DFT results

When perovskite SrZrO3 with 1 In for Zr and 1 Ta for Zr in 8 formula units (lowest arrangement found, stress-free, space group P-1) is calculated with r2SCAN+rVV10 (remark: not checked against measurements), the average distance from In to its bonded neighbors is 2.147 angstrom, the minimum bond length around In is 2.118 angstrom, the effective coordination number of In is 5.9, the maximum displacement d_max of In from its ideal site is 0.00 angstrom and the maximum displacement d_max of O from its ideal site is 0.46 angstrom.